Simulation summary

phonons at Γ and the response to a field (r2SCAN+rVV10) gives rhombohedral GeSiO3 [R-3, rhombohedral] a static dielectric constant used in AMSET of 9.1 and an effective polar-optical-phonon (POP) energy of 83 meV. r2SCAN gives orthorhombic Sr3Ag4Ga4 [Immm, orthorhombic] a crystallographic density Dx of 6.07 g/cc, a signed distance to the hull of all other phases (positive above) of 55 meV per atom, an E_coh of 2.93 eV/atom and a DOS at the Fermi level of 0.53 per eV per atom.